Computed values

At the r²SCAN level, the N-Si pair (N_O–Si_La) in hexagonal La2O3 (net charge -2, on the oxygen lattice site with 6 O–La bonds of 2.73 Å) (remark: such values missed their lab check, which had only other elements) shows an initial-state La 3d core-level binding energy shift relative to the pristine crystal for an atom 3.0 Å from the defect center of -0.20 eV, an initial-state La 3d core-level binding energy shift relative to the pristine crystal, averaged over 2 atoms at 3.1 Å from the defect center (lower value of 2 inequivalent site types at that distance) of -0.43 eV, an initial-state La 3d core-level shift (CLS, binding-energy scale) from pristine bulk for one atom in the shell 3.1 Å from the defect center, higher in value of the shell's 2 site classes of -0.18 eV, an initial-state La 3d core-level binding energy shift relative to the pristine crystal for an atom 4.1 Å from the defect center of -0.38 eV and an initial-state La 3d core-level binding energy shift relative to the pristine crystal for an atom 5.8 Å from the defect center of -0.55 eV.